DFT results

r2SCAN on r2SCAN+rVV10 geometries predicts that an unsupported (111) nanosheet comprising 6 cationic layers of m-HfO2 (P21/c) (bare, 1 La_Hf + 1 H_i per 49 Å² cell, dopants in the second cation layer) (remark: not checked against measurements) has a solution energy (taking up hexagonal La2O3 and H2O and giving off monoclinic HfO2) of -0.069 eV per La and a change on doping in the vacuum-level step (face near the dopants minus far face) of -0.29 eV. r2SCAN+rVV10 gives a freestanding (101)-oriented tetragonal ZrO2 (P42/nmc) thin film with a thickness of 6 cation layers (orientation referred to a 3.6 × 3.6 × 5.2 Å cell, 1×2 in-plane repeat, clean slab, 2 La replacing Zr and 1 O vacancy per 91 Å² lateral cell, dopants in the second cation plane) (remark: not checked against measurements) a solution energy (taking up hexagonal La2O3 and giving off monoclinic ZrO2) of -0.336 eV per La and a change on doping in the vacuum-level step (face near the dopants minus far face) of -0.85 eV. one-shot HSE06 on r2SCAN+rVV10 orbitals and geometries predicts that an unsupported (001) nanosheet comprising 6 cationic layers of m-Hf0.5Zr0.5O2 (P21/c) (alternate Hf and Zr planes, 2×1 cell, no passivation, 2 La for Hf and 1 V_O per 53 Å² of cell area, dopants just beneath the outermost cation layer of the face with the lower vacuum level before doping) (remark: not checked against measurements; the doped film is only metastable) has a solution energy (taking up hexagonal La2O3 and giving off monoclinic HfO2) of 0.500 eV per La. LDA on r2SCAN+rVV10 geometries predicts that the 6-cation-layer rutile (P42/mnm) TiO2(110) slab in vacuum (unpassivated slab, 2×1 in-plane supercell, 2 La in place of Ti and 1 missing O per 38 Å², dopants in the second cation plane) (remark: not checked against measurements) has a solution energy (taking up hexagonal La2O3 and giving off rutile TiO2) of 0.484 eV per La and a change on doping in the vacuum-level step (face near the dopants minus far face) of 0.06 eV.